First-principles data

[AM05] CdGdCsSe3 (Cmcm, #63): Gd spin moment = 6.88 μ_B
[AM05] fcc Ca (Fm-3m): C33 = 22.7 GPa, C44 = 13.4 GPa, C66 = 13.4 GPa; vs expt.: C44 = 16.3 GPa (fcc, single crystal, 295 K)
[BEEF-vdW] CaTiSiO5 (C2/c): bulk modulus B_0 = 120 GPa; vs expt.: bulk modulus = 131.4 GPa (titanite structure, A2/a, isothermal, high-pressure phase, fit to data above 3.6 GPa, K' fixed at 4, high-pressure X-ray diffraction)
[r2SCAN with independent particles and HSE06's gap] beryl (Be3Al2Si6O18), structure relaxed at the r²SCAN level: high-frequency dielectric constant = 2.36